First-principles data

* bare W(110) slab, tris(methylcyclopentadienyl)yttrium adsorbed on a full inhibitor layer of aniline (bound by aniline → C6H6N* + ½ H2; 2.7 per nm²), 1.48 nm² cell: rev-vdW-DF2//r²SCAN+rVV10 (remark: not checked against measurements) molecular adsorption energy (negative if bound) -0.89 eV
* O-terminated TiN(111) with 1 ML O on the sites of the next N layer and H on 1/3 of the O atoms, tricarbonyl(trimethylenemethane)ruthenium adsorbed on a full inhibitor layer of 3-hexyne (bound by hexyne + H* → C6H11*; 3.1 per nm²), less one molecule per cell,, 1.62 nm² cell: r²SCAN+rVV10 shortest O–H distance between the molecule and the surface (O in the molecule, H in the surface) 2.45 Å, height of the precursor's Ru relative to the undisturbed layer's topmost non-H atom 1.9 Å, total Bader charge of the adsorbed molecule -0.01 e
* amorphous HfO2 with 6.7 OH/nm², reaction O-H* + Si(nPr)Cl3 → O-Si(nPr)Cl2* + HCl (Si(nPr)Cl3 = trichloro(propyl)silane), 1.19 nm² cell, gas at 10 Pa: transition-state theory on ωB97M-V//r²SCAN+rVV10 (remark: r2SCAN+rVV10 missed its lab check on sticking probabilities; a higher saddle may lie on the way; one patch of a glass that a learned potential made; other bonds change too; the saddle may be that of another motion) lg(k_rev/s⁻¹), T = 250 °C 5.5, log10 γ (γ = reaction probability per collision) at 250 °C -0.7
* bare Cu(111), reaction Ru(tmm)(CO)3 → Ru(tmm)(CO)2* + CO* (Ru(tmm)(CO)3 = tricarbonyl(trimethylenemethane)ruthenium) at a full inhibitor layer of 2,2,6,6-tetramethyl-3,5-heptanedione (enol) (bound by Hthd → C11H19O2* + ½ H2; 1.3 per nm²), 1.48 nm² cell, gas at 10 Pa: transition-state theory on rev-vdW-DF2//r²SCAN+rVV10 (remark: not checked against measurements; from a constrained structure, not a true saddle; the inhibitors move aside, over an unknown barrier; the top may be a constrained point on the way into the layer; with estimated vibrations) log10 of the first-order rate constant for reaction of the adsorbed species, in s⁻¹, at 250 °C 6.1
* (0001)-oriented hexagonal La2O3 with a hydroxyl-terminated surface carrying 10.0 OH sites per nm², tetrakis(dimethylamido)hafnium adsorbed on a full inhibitor layer of aniline (bound by aniline + OH* → C6H6N* + H2O; 3.3 per nm²), less one molecule per cell,, 1.20 nm² cell: transition-state theory on r²SCAN+rVV10 (remark: not checked against measurements; the slab has a lower form; the surface has many forms, and lower ones may exist; with estimated vibrations) Arrhenius activation energy for molecular desorption (250 °C) 0.81 eV, log10 of the frequency factor for molecular desorption in s⁻¹ at 250 °C 19.1, log10 of the rate constant for non-dissociative desorption in s⁻¹ at 150 °C 9.4, log10 of the rate constant for non-dissociative desorption in s⁻¹ at 250 °C 11.3, log10 of the rate constant for non-dissociative desorption in s⁻¹ at 350 °C 12.5
* amorphous SiO2 with 4.1 OH/nm², reaction O-H* + HfCl4 → O-HfCl3* + HCl at a full inhibitor layer of benzoic acid (bound by PhCOOH + OH* → C7H5O2* + H2O; 3.4 per nm²), 1.45 nm² cell: ωB97M-V//r²SCAN+rVV10 (remark: not checked against measurements; one patch of a glass that a learned potential made; the slab has a lower form) E_TS − E(separated reactants) 0.76 eV, E_a from the adsorbed state 1.88 eV, transition-state energy difference between the inhibited and uninhibited surfaces (inhibited − uninhibited, each at its best site) 1.47 eV, reaction energy with the products still adsorbed, referenced to the separated reactants 0.64 eV, ΔE, separated reactants → separated products 0.31 eV
* amorphous Si3N4 film surface with NH2 and NH site densities of 4.3 and 4.3 nm⁻², respectively, reaction [C2H3O2]* + MoCp2H2 → H* + [C2H3O2]MoH(C5H5)2 (MoCp2H2 = bis(cyclopentadienyl)dihydridomolybdenum) at a full inhibitor layer of acetic acid (bound by AcOH + NH2* → C2H3O2* + NH3; 4.3 per nm²), less one molecule per cell,, 1.16 nm² cell, gas at 10 Pa: transition-state theory on rev-vdW-DF2//r²SCAN+rVV10 (remark: not checked against measurements; a higher saddle may lie on the way; an unconfirmed saddle; its edge-sharing tetrahedra may be unusually reactive; one patch of a glass that a learned potential made; the slab has a lower form; with estimated vibrations) log10(net TOF / s⁻¹) at 150 °C, without competing reactions -29.8, log10(net TOF / s⁻¹) at 250 °C, without competing reactions -24.4, log10(net TOF / s⁻¹) at 350 °C, without competing reactions -20.7
* bare Co(0001), reaction [C4H9S]* + MoCl5 → Cl* + [C4H9S]MoCl4 at a full inhibitor layer of butanethiol (bound by BuSH → C4H9S* + ½ H2; 6.1 per nm²), 1.47 nm² cell, gas at 10 Pa: transition-state theory on rev-vdW-DF2//r²SCAN+rVV10 (remark: not checked against measurements; a higher saddle may lie on the way; an inhibitor lifts off the surface, over an unknown barrier; from a constrained structure, not a true saddle; includes a rearrangement of the surface; the adsorbed precursor is ionized, so this holds only at about one per cell; the separated products may be too high; the top may be a constrained point on the way into the layer; with estimated vibrations) log10(net TOF / s⁻¹) at 250 °C, without competing reactions -20.7, log10(net TOF / s⁻¹) at 400 °C, without competing reactions -16.3, log10(net TOF / s⁻¹) at 550 °C, without competing reactions -13.4
* Ru(0001) + (2×2)-O_hcp at θ = 1/4, tetrakis(dimethylamido)hafnium adsorbed on a full inhibitor layer of (dimethylamino)trimethylsilane (bound by SiMe3(NMe2) → SiC3H9* + C2H6N*; 1.1 per nm²), 1.76 nm² cell, gas at 10 Pa: transition-state theory on rev-vdW-DF2//r²SCAN+rVV10 (remark: not checked against measurements; with estimated vibrations) log₁₀ of the equilibrium fractional surface coverage of the undissociated molecule at 250 °C, reactions excluded -7.9
* pristine cubic TaN(100), distorted, reaction Ru(acac)3 → Ru(acac)2* + acac* (Ru(acac)3 = tris(acetylacetonato)ruthenium), 1.54 nm² cell: RPBE//r²SCAN+rVV10 (remark: r2SCAN+rVV10 missed its lab check on barriers; a structure isn't fully relaxed; from a constrained structure, not a true saddle; its electronic state is in doubt; the ideal slab's distortion is peculiar to this cell) E_TS − E(separated reactants) -1.41 eV
* bare Mo(110), MoO2Cl2 adsorbed on a full inhibitor layer of butanethiol (bound by BuSH → C4H9S* + ½ H2; 5.9 per nm²), less one molecule per cell,, 1.54 nm² cell, gas at 10 Pa: transition-state theory on r²SCAN+rVV10 (remark: not checked against measurements; it binds more strongly between the inhibitors; the adsorbed precursor is ionized, so this holds only at about one per cell; with estimated vibrations) log₁₀ of the equilibrium fractional surface coverage of the undissociated molecule at 400 °C, reactions excluded -5.3
* amorphous Al2O3 with 7.2 OH/nm², reaction O-H* + MoO2Cl2 → O-MoO2Cl* + HCl at a full inhibitor layer of octylphosphonic acid (bound by OctPO3H2 → OctPO3H2*; 4.5 per nm²), less one molecule per cell,, 1.11 nm² cell, gas at 10 Pa: transition-state theory on r²SCAN+rVV10 (remark: not checked against measurements; from a constrained structure, not a true saddle; one patch of a glass that a learned potential made; the reference layer relaxed to a lower form; the slab has a lower form; the top may be a constrained point on the way into the layer; with estimated vibrations) log10 of the pre-exponential factor for the reaction from the adsorbed state in s⁻¹ at 400 °C 13.0, log10 of the first-order rate constant for reaction of the adsorbed species, in s⁻¹, at 400 °C 4.5
* Si(100)-(2×1) surface with one OH and one H per dimer and all OH groups aligned on one side of the row, reaction Si-H* + Ru(tmm)(CO)3 → Si-Ru(CO)3(tmm·H)* (Ru(tmm)(CO)3 = tricarbonyl(trimethylenemethane)ruthenium), 1.18 nm² cell, gas at 10 Pa: transition-state theory on r²SCAN+rVV10 (remark: this method missed its lab check on sticking probabilities; from a constrained structure, not a true saddle; with estimated vibrations) log10 of the pre-exponential factor for the reaction from the adsorbed state in s⁻¹ at 250 °C 12.2, log10 of the first-order rate constant for reaction of the adsorbed species, in s⁻¹, at 250 °C -2.7
* non-crystalline RuO2 skin on Ru(0001) carrying 3.8 OH groups per nm² (native oxide of ruthenium, modelled), bis(cyclopentadienyl)cobalt adsorbed, 1.57 nm² cell: rev-vdW-DF2//r²SCAN+rVV10 (remark: not checked against measurements; crowded by its periodic images; its electronic state is in doubt; one patch of a glass that a learned potential made; the adsorbed molecule is an ion) molecular adsorption energy (negative if bound) -2.16 eV
* amorphous MoO3 with 4.1 × 10¹⁴ OH/cm² (model of Mo native oxide), reaction O-H* + RuCp2 → O-Ru(C5H5)* + CpH (RuCp2 = bis(cyclopentadienyl)ruthenium), 1.46 nm² cell: HSE06-D3(BJ)//r²SCAN+rVV10 (remark: r2SCAN+rVV10 missed its lab check on barriers; a structure isn't fully relaxed; an electron probably moves on adsorption; from a constrained structure, not a true saddle; its electronic state is in doubt; one patch of a glass that a learned potential made; the adsorbed molecule is an ion) E_a from the adsorbed state 3.07 eV